Within r2SCAN, Ba2MgCuZn2 in Ibam is found to have a plasma frequency ωp of 2.68 eV, a Fermi velocity vF (rms) of 3.40 ×10⁵ m/s, a product of electrical resistivity ρ and carrier mean free path λ of 25.2 ×10⁻¹⁶ Ω m², a lowest Drude plasma frequency of 2.14 eV, a maximum Drude plasma frequency of 3.11 eV and a ρ0λ along the best axis of 19.5 ×10⁻¹⁶ Ω m². Within r2SCAN, orthorhombic Pd₄Se in Fdd2 is found to have a volume-normalized absorption cross section of a small nanosphere in water (400–700 nm) of 17 μm²/μm³ and a volume-normalized absorption cross section of a small nanosphere in water (700–1350 nm) of 4.4 μm²/μm³.